First-principles data

Calculations on MnFeSn4 (100) (I422, tetragonal) (6.5 Å film) with HSE06 (remark: doubtful: it includes the strain energy of another functional's geometry) yield a surface formation energy of 0.91 J m-2.
With r2SCAN, we obtain for HfCoAl2 (001) (Cmcm, orthorhombic) (6.6 Å film) a mean NN distance of 2.453 Å, a slab thickness d between the centres of the outermost atoms of 5.782 Å and a shortest nearest-neighbor distance of 2.374 Å.